Calculated properties

At the RPA@r²SCAN level, ordered In0.5Ga0.5Cu [No. 123] (remark: doubtful: the cell and its end members may not have kept one structure) shows a ΔH_mix relative to In3Ga (Pm-3m) and Cu3Ga (Pm-3m) of 123.1 meV atom⁻¹.
At the HSE06 level, InCu5Ga2 [I4/mmm] (remark: doubtful: it includes the strain energy of another functional's geometry) shows a ΔH_mix relative to In3Ga (Pm-3m) and Cu3Ga (Pm-3m) of 63.28 meV atom⁻¹.